DFT results

1. rhombohedral BaCu₃S₃ (barium copper sulfide) in R3̄, #148, neutral antisite sulfur on the copper sublattice (S_Cu), 28-atom cell, μ_i = μ_i(pure element): optPBE-vdW (remark: doubtful: it includes the strain energy of another functional's geometry) formation energy E_f 1.75 eV
2. TaP in I41md, Sn substituting for Ta, 1 in 18: r²SCAN unit-cell parameter a 3.337 Å, ⟨d_NN⟩ (dopant site, 6-fold coordination) 2.657 Å, change in cell volume per atom 1.353 %
3. tetragonal YScSb (yttrium scandium antimonide) in P4/nmm, #129, (100)-oriented surface, slab thickness = 8.6 Å: LDA mean density of states in a window of roughly ±0.2 eV centred on E_F 1.264 states/eV per atom
4. orthorhombic TaAsSe in Immm, #71: HSE theoretical band gap E_g 0.00 eV
5. Pb3SnS4 in P21/m, (010) surface, 8.3 Å film: r²SCAN conduction band minimum below the vacuum level 3.16 eV
6. Ba2VS4 in P21/m, In substituting for V, 1 in 4: HSE12 (remark: doubtful: the cell isn't fully relaxed) mean density of states in a window of roughly ±0.4 eV centred on E_F 0.000 states/eV per atom, total magnetic moment per cell 2 μ_B, largest on-site spin moment 0.953 μ_B
7. orthorhombic Ca₂MgCu₃As₄ (calcium magnesium copper arsenide) in C222, #21, silver substitutional on copper (Ag_Cu) (4-fold site), 1 of 9 replaced: HSE (remark: doubtful: it includes the strain energy of another functional's geometry) substitution energy 0.10 eV
8. trigonal In₄Ga₂As₃Sb₃ in P3m1, #156, neutral vacancy on the antimony sublattice (V_Sb) (site 2 of 3), 36-atom simulation cell: r²SCAN mean radial displacement of the defect's first coordination shell (positive outward) -0.597 Å, maximum atomic displacement in the host lattice 0.672 Å
9. monoclinic K₂AuAsS₄ in P2₁/m, #11: HSEsol theoretical largest energy gap near the Fermi level 1.832 eV, theoretical highest occupied to lowest unoccupied eigenvalue gap 1.832 eV
10. LaAu2Ge2 in P4/nmm, neutral La vacancy, 40-atom cell, from the pure elements: r²SCAN formation energy E_f 4.43 eV
11. hexagonal TiPdSi (titanium palladium silicide) in P6̄2m, #189: RPA@r2SCAN ΔE_f -0.80 eV/atom
12. monoclinic Nb-W compound NbW₄ in C2/m, #12, (110)-oriented surface, slab thickness = 12.7 Å: LDA mean density of states in a window of roughly ±0.2 eV centred on E_F 0.660 states/eV per atom